| crystal | space group | system | theory | remark | result |
|---|---|---|---|---|---|
| alpha-quartz O<sub>2</sub>Si | P3<sub>2</sub>21, No. 154 | Cr on the Si site, charge 0, spin 1, about C2 symmetry, nucleus: Si with 4 O at 1.61 to 1.62 Å, 3.13 Å from the atom with the most spin, mean of 2 alike, the lower in isotropic coupling's size of 2 such | DD-PBE0 on HSE06 geometries | - | net spin within the atom's Voronoi cell 0.004 electrons |
| reduced-density amorphous InGaZnO<sub>4</sub> (ρ = 5.24 g cm⁻³) | - | Ga atom (neighbours O at 1.83, 1.88 and 1.91 Å; H at 1.58 Å; nearest metal Zn at 2.70 Å; 1.55 Å from the defect) at an O vacancy holding one H (charge +1; as H on metal; the missing O was bonded to 1 In, 1 Ga and 1 Zn; nearest metals Ga at 1.5 Å, Zn at 2.4 Å, In at 3.3 Å, Zn at 3.4 Å and Zn at 3.4 Å) | LAK ΔSCF on r2SCAN geometries | not checked against measurements; a learned potential made the glass; without the cell's charged background, about 0.2 eV higher per unit of positive charge | ΔE<sub>B</sub>(Ga 2p) with respect to the pristine-film Ga average 0.18 eV |